compound; space group; case; theory; remark; result
aqueous half-reaction [WO3F(OH)]²⁻ + H2O + e⁻ ⇌ [WO2F(OH)3]³⁻; -; -; ωB97M-V/SMD//B3LYP-D4 with no outer waters and a literature proton hydration energy; "this method missed its lab check; the method's mean absolute error on like measurements is 0.49 V"; standard electrode potential relative to the standard hydrogen electrode (SHE) -2.19 V
a-HfO2 (6.7 F/nm²); -; In atom (bonded to 3 C, and to O of the surface) of intact adsorbed InMe3, at a coverage of 0.84/nm²; r2SCAN ΔSCF on r2SCAN+rVV10 geometries; "not checked against measurements; one small patch, and a learned potential made the glass; the surface is metastable, as it has a lower form"; "In 3d5/2 core-level shift vs. In bonded to 3 C in gas-phase TMIn -0.51 eV; initial-state component of the In 3d5/2 CLS relative to In bonded to 3 C in gaseous TMIn 0.78 eV; final-state relaxation contribution to the In 3d5/2 XPS shift relative to In bonded to 3 C in the gas-phase InMe3 molecule -1.29 eV"
α-quartz GeO2; P3121; Au on Ge's site; r2SCAN with HSE06 band edges; "a charge may not be stable; a further charge may be stable; the carriers may be the host's own"; highest stable charge state 4 e
bare Al(111); -; Si atom (bonded to Cl and Si, and to Al of the surface) of intact adsorbed Si2Cl6, coverage 0.91 per nm²; PBEsol ΔSCF on r2SCAN+rVV10 geometries; "its lab check passed, but had no case like this; partly dissociated, with a bond stretched by over 18%; at best metastable, as a reacted form is lower"; E_B(Si 2p3/2) (E_F = 0, calibrated to one experimental line) 101.09 eV
H3O⁺-assisted hydrolysis of SiF3–NHSi(CH3)3 (a cluster mimicking SiCN) at the Si–N bond in water; -; 3 additional explicit water molecules, 1 M etchant, associative mechanism; r2SCAN-D4/SMD//B3LYP-D4; "this method missed its lab check; the change with temperature is unreliable; probably too high, as the hydronium must stay beside the bond; ωB97M-V's Si-N barriers are far below those from measured etch rates"; "log10 of the reaction rate per bond in 1/s from the Eyring equation at 80 °C with 1 M etchant 4.0; log10 of the reaction rate per bond in 1/s from the Eyring equation at 160 °C with 1 M etchant 3.7"
gas-phase ligand-exchange reaction RhF6 + GeH4 → RhHF5 + GeH3F; -; -; ωB97X-D3(BJ); -; "r(Rh–F) of the reacting bond in the first reactant 1.81 angstrom; Mayer's bond order for the reacting rhodium-fluorine bond in the first-listed reactant 0.90; q_Hirshfeld(Rh) in the first reactant 1.05 e; Ge–H interatomic distance for the bond undergoing reaction in the second reactant 1.53 angstrom; Mayer bond order of the second reactant's reacting germanium–hydrogen bond 0.96; q_Hirshfeld(Ge) in reactant 2 0.24 e"
bare Cu2O(111); -; "C atom (in C2H6Ga; bonded to 3 H and Ga; one of 2 alike) of reacted GaMe3 (split into C2H6Ga (on O) and CH3O (with O from the slab, with no bond to the surface)), coverage 0.81 per nm²"; PBEsol ΔSCF on r2SCAN+rVV10 geometries; "not checked against measurements; another termination may be more stable; the surface is metastable, as it has a lower form; includes a rearrangement of the slab; other products may be lower"; ΔBE(C 1s) vs. C bonded to 3 H and Ga in GaMe3(g) -0.90 eV
2H-WS2 (space group P63/mmc) with Tc replacing 4.17% of the W atoms (7.7×10²⁰ cm⁻³); -; layered bulk, q = 0 dopants in a periodic supercell, cell fixed at the host r2SCAN+rVV10 lattice, dopant site mm2, spin-orbit coupling not included; LAK on r2SCAN+rVV10 geometries; "not checked against measurements; another form is close in energy, and other methods may prefer it; the conduction band edge is ill-defined"; "dopant-induced shift of the lowest split conduction-band-edge level in the minority spin channel -0.203 eV; spectral weight of the lowest level of the split conduction band edge (minority spin) 20 %; shift of the second-lowest minority-spin CBM-derived level upon doping -0.082 eV; spectral weight of the second-lowest CBM-derived level (minority spin) 15 %; minority-spin doping-induced shift of the third-lowest split conduction band edge level 0.007 eV; spectral weight of the third-lowest level into which the conduction band edge splits, minority spin 40 %"
α-cristobalite SiO2(101) with 4.9 single silanols per nm²; -; "surface O atom (bonded to H and Si, and to Hf of the adsorbate; level with the adsorbate-free surface's top heavy atom) beside the adsorbed product of the step O-Hf(NEtMe)3* + H2S → O-Hf(NEtMe)2(SH)* + HNEtMe (earlier: Hf(NEtMe)4 binds at O-H and loses NEtMe as HNEtMe), coverage 0.61 per nm²"; PBEsol ΔSCF on r2SCAN+rVV10 geometries; "its lab check passed, but had no case like this; the product may have lower forms"; "E_B(O 1s) (adsorbate-free surface E_vac = 0, calibrated to one experimental line) 538.82 eV; ΔBE(O 1s) vs. the substrate peak 0.88 eV"
Pd at the Σ7 (111) twist grain boundary in fcc Cu; -; one solute atom per 1.16 nm²; GGA-PBEsol; the same calculation in r2SCAN missed its lab check; segregation energy at the most stable site, relative to a substitutional site in bulk Cu (negative = favorable segregation) -0.01 eV
NiAl; Pm-3m; dissolved Bi, chemical-potential range limited by precipitation of the pure elements or by vacancies forming spontaneously, without other compounds as competing phases; PBEsol on r2SCAN geometries; "the same calculation in r2SCAN missed its lab check; may not be converged with the cell's size; this route is in doubt"; "equilibrium activation energy Q for diffusion via Ni vacancies in the Ni-rich limit, measured from its lowest-energy site 6.08 eV; activation energy for Ni-vacancy-mediated diffusion at equilibrium under Al-rich conditions, referenced to the most stable site 2.73 eV"
the gas-phase insertion SiH(CH3)3 + SiCl2 → CH3Si(CH3)2SiHCl2; -; -; transition-state theory with Eckart tunneling on ωB97M-V//ωB97X-D3(BJ); "this method missed its lab check on rates; may be far slower at low pressure"; "log₁₀ of the second-order rate constant (cm³ molecule⁻¹ s⁻¹) in the infinite-pressure limit at 100 °C -22.7; log₁₀ of the second-order rate constant (cm³ molecule⁻¹ s⁻¹) in the infinite-pressure limit at 200 °C -21.0; log₁₀ of the second-order rate constant (cm³ molecule⁻¹ s⁻¹) in the infinite-pressure limit at 300 °C -19.9; log₁₀ of the second-order rate constant (cm³ molecule⁻¹ s⁻¹) in the infinite-pressure limit at 400 °C -19.0"
diamond(111), with one H on each top C atom, after adsorbing 2.3 O per nm²; -; reaction H2O(g) → O(surface) + H2(g), in-plane supercell area: 0.88 nm2; RPA@PBEsol//r2SCAN+rVV10; r2SCAN+rVV10 missed its lab check on metals; mean ΔE_rxn from zero up to this coverage 0.83 eV
bare θ-TaN(0001), ending in Ta; -; ordered monolayer of the phosphonic acid C6H7O3P (R-PO(OH)2 → RPO3H* + ½ H2, R = phenyl), 3.84 molecules per nm², 2 per cell; rev-vdW-DF2; "this kind of calculation missed its lab check; such tilts were far too large; not every molecule is bonded to the surface; a ring has leant over, and binds through its carbons; a proton has passed between the heads, so the equation gives their average form"; tail tilt ⟨θ⟩ from the surface normal 71 deg
Mo; Im-3m; free-standing 1.18 nm thick (111) film, 13-atomic-layer slab, ordered H adsorption on the top side at a coverage of 5.8 × 10¹⁴ atoms/cm²; r²SCAN; -; "relaxed interlayer distance between layers 1 and 2 from the top 0.740 angstrom; relaxed interlayer distance between layers 2 and 3 from the top 0.856 angstrom; relaxed interlayer distance between layers 3 and 4 from the top 0.887 angstrom"
amorphous In-Zn oxide (In:Zn = 5:1); -; "O atom (bonded to 3 In and 1 Zn; 3.97 Å from the defect) at an O vacancy holding one H (charge +1; as H on metal; the missing O was bonded to 4 In; nearest metals In at 2.1 Å, In at 2.2 Å, In at 2.2 Å, In at 2.4 Å and In at 3.8 Å)"; r²SCAN; "not checked against measurements; a learned potential made the glass; includes a lasting rearrangement of the glass; without the cell's charged background, about 0.2 eV higher per unit of positive charge; with the core hole its sign may differ"; "initial-state chemical shift of the O 1s binding energy from its mean in the defect-free film 0.21 eV; O 1s binding energy shift in the initial-state approximation, relative to the same atom without the defect 0.09 eV"
Si–Co–Si-terminated CoSi2(111) dosed from the pristine state to 12.8 adsorbed Cl per nm²; -; removal of one surface atom as SiCl4(g), in-plane supercell area: 1.10 nm2; rev-vdW-DF2//r2SCAN+rVV10; "not checked against measurements; a rebuilt layer, which a real surface needn't reach; an upper bound"; lowest-energy removal cost among the sites examined, any ligands taken off the surface 0.69 eV
Al(hfac) adsorbed on Al/Cu-terminated θ-CuAl2(101); -; hfac: hexafluoroacetylacetonate; r2SCAN+rVV10//rev-vdW-DF2; the same calculation in rev-vdW-DF2 missed its lab check; energy of formation from Al(s), H2O(g), CH4(g), HF(g) and H2(g) 7.61 eV
fivefold-coordinated site on ScF3(100); -; reaction Sc(NMe3)* + 3 F* → Sc vacancy + ScF3(NMe3)(g) at a top Sc atom (originally bonded to 5 F), in-plane supercell area: 1.62 nm2; RPBE//r2SCAN+rVV10; "not checked against measurements; includes a rearrangement of the surface; the vacancy's form may be peculiar to r2SCAN+rVV10"; E_des of the etch product 3.97 eV
CoH(PF3)4 on Co/Si-terminated CoSi(100) with 20.5 preadsorbed Co atoms/nm²; -; periodic surface cell of 1.56 square nanometres; rev-vdW-DF2; it may split as it lands; "shortest bond between an Co atom of the adsorbate and an Co atom of the surface 2.72 angstrom; smallest bond length between P of the adsorbate and Co of the surface 2.39 angstrom; smallest bond length between F of the adsorbate and Co of the surface 2.15 angstrom; smallest bond length between H of the adsorbate and Co of the surface 1.64 angstrom; d_max(Co-P) within the adsorbate 2.16 angstrom; d_max(F-P) within the adsorbate 1.67 angstrom"
Al–N bond cleavage by aqueous HF in [Al(OH)3–NH2]⁻ (a cluster model of AlN in alkaline solution); -; 3 extra explicit H2O, [etchant] = 1 M, incoming ligand coordinates to the metal first; DLPNO-CCSD(T)/CBS//B3LYP-D4 plus ωB97M-V/SMD solvation; "this method missed its lab check; the metal has fewer neighbors than in many solids, so may react far more easily than its film; the metal may hold too few waters; ωB97M-V's barriers on metals are below measured ones"; "Gibbs free energy barrier at 25 °C (largest rise from the reactants or any preceding minimum) 15.8 kJ/mol; log10 of the reaction rate per bond in 1/s from the Eyring equation at 25 °C with 1 M etchant 10.0"
amorphous Ga-Zn oxide (Ga:Zn = 1:2); -; "Zn atom (bonded to 4 O; 3.96 Å from the defect) at an O vacancy (charge 0; the missing O was bonded to 1 Ga and 3 Zn; nearest metals Zn at 1.4 Å, Ga at 1.7 Å, Zn at 2.5 Å, Zn at 2.7 Å and Zn at 2.8 Å)"; HSE06 on r2SCAN geometries; "such values missed their lab check; a learned potential made the glass"; QCC C_Q for Zn-67 22.1 MHz
ZrC; Fm-3m; under uniaxial tension along [110], all other stress components relaxed; r²SCAN; past the first instability in r2SCAN; "true tensile stress σ at ε = 15% 42.7 GPa; true tensile stress σ at ε = 17.5% 46.4 GPa; true tensile stress σ at ε = 20% 49.3 GPa; true tensile stress σ at ε = 22.5% 51.5 GPa; true tensile stress σ at ε = 25% 53.0 GPa; true tensile stress σ at ε = 27.5% 53.9 GPa"
an adlayer of atomic F on Al-terminated Ni2Al3(10-11); -; 1.21 nm² cell; r2SCAN+rVV10//rev-vdW-DF2; not checked against measurements; "average formation energy per adsorbate with respect to F2 gas, 0.8 adsorbates/nm² -5.05 eV; average formation energy per adsorbate with respect to F2 gas, 4.1 adsorbates/nm² -4.92 eV"
GaAs; F-43m; P on As's site at the perfect screw dislocation, Burgers vector 1/2⟨110⟩, line along ⟨110⟩, core structure: glide set, reconstructed with a double period, one defect per 16.0 Å of line; r²SCAN; this method missed its lab check in Si; "E_b to the dislocation (E_b > 0 attractive), E_F − E_VBM = 0.14 eV 0.05 eV; E_b to the dislocation (E_b > 0 attractive), E_F − E_VBM = 0.79 eV 0.05 eV"
NiSi; Pnma; Rh migration by the vacancy mechanism, on Ni's site, paired with a vacancy of Ni, axes b < a < c; RPBE on r2SCAN geometries; "not checked against measurements; activation energies built on it missed their lab check"; "energy barrier for migration parallel to [010] 2.33 eV; upper bound on the 3D migration barrier 2.54 eV; E_saddle,max (solute hops) − E_min (solute–vacancy pair) 2.32 eV"
amorphous In-Ga-O with In:Ga = 1:1; -; "O atom (of a hydroxyl; neighbours Ga at 1.89 Å (which has 4 O), In at 2.16 Å (5 O), In at 2.61 Å (6 O); H at 1.040 Å; 1.04 Å from the defect) at interstitial H (charge +1; as a hydroxyl; nearest metals Ga at 2.4 Å, Ga at 2.7 Å, In at 2.8 Å, In at 2.8 Å and In at 2.8 Å)"; r2SCAN with half a core hole; "such values missed their lab check; a learned potential made the glass"; "defect-induced shift of the same atom's O K-edge onset 1.70 eV; defect-induced shift of the same atom's O K-edge absorption centroid 1.58 eV"
ZB InP; -; V(P)-mediated S(P) diffusion, path: the lowest for long-range travel, charge +2; r²SCAN; "the pair may not be bound; this method missed its lab check"; "migration volume (positive if pressure raises the barrier) 7.7 Å³; minimum ∂E_m/∂ε_biax over orientations, (001) plane, tensile strain positive -127 meV/%; dE_m/dε for in-plane biaxial strain, (001) plane (ε > 0 in tension, max. over orientations) 142 meV/%; smallest signed change in migration barrier per unit tensile strain over all orientations, uniaxial stress along [110] -96 meV/%; upper limit over orientations of the slope of hopping barrier versus tensile strain, uniaxial loading along [110] 75 meV/%"
beta-Ga2O3; C2/m; Al on Ga's site next to Fe on Ga's site, charge +1, spin 2, on the Ga site with 6 O at a mean 2.00 Å and the Ga site with 6 O at a mean 2.00 Å, about C1 symmetry, nucleus: O with 2 Ga at 1.87 to 1.99 Å, 1 Al at 1.97 Å and 1 Fe at 2.18 Å, 2.18 Å from the atom with the most spin; DD-PBE0 on HSE06 geometries; the ground state is unsure; "isotropic part of the ¹⁷O hyperfine tensor -12.1 MHz; electron–nuclear dipolar coupling constant T for ¹⁷O (A∥ = A_iso + 2T) -4.08 MHz; e²qQ/h for ¹⁷O -2.44 MHz; Voronoi spin population of the atom 0.086 electrons"
acetylacetone (enol) adsorbed on fluorinated wurtzite ZnO(0001), with 5.6 bridging F per nm²; -; non-dissociative adsorption, θ = 0.92 nm⁻²; RPBE-D3//r2SCAN+rVV10; "not checked against measurements; the slab has an unscreened polarization field; a bond of the surface opens"; adsorbate binding energy E_b (more negative = stronger binding) -1.49 eV
amorphous In-Zn-O with In:Zn = 2:1; -; "In atom (neighbours O at 2.09, 2.11, 2.16, 2.20 and 2.25 Å; nearest metal In at 3.20 Å; 3.62 Å from the defect) at an O vacancy with one H 3.6 Å away (charge 0; as H on metal; the missing O was bonded to 3 In; the metals nearest to the vacant site are In at 2.0 Å, In at 2.0 Å, In at 2.7 Å, In at 3.4 Å and In at 3.5 Å)"; r²SCAN; "not checked against measurements; a learned potential made the glass; it may ionize in a larger cell; this method's Ga and In couplings were 30 to 70% too small in two measured radicals; the isotropic part lacks core polarization; this form is never the stable one in HSE06"; "isotropic ¹¹⁵In HFCC 57.8 MHz; smallest-magnitude principal value of the ¹¹⁵In hyperfine tensor 56.0 MHz; second-strongest principal hyperfine coupling to the indium-115 nucleus 56.4 MHz; principal ¹¹⁵In hyperfine coupling constant of greatest magnitude 61.0 MHz"
wurtzite AlN; -; Be replacing Al adjacent to Li replacing Al, charge -1, spin 1, about C1 symmetry, nucleus: Al with 4 N at 1.87 to 1.91 Å, 4.64 Å from the atom with the most spin; r2SCAN on HSE06 geometries; the isotropic part lacks core polarization; "²⁷Al isotropic hyperfine coupling constant -12.5 MHz; ²⁷Al anisotropic hyperfine constant b (A∥ = a + 2b) 0.39 MHz"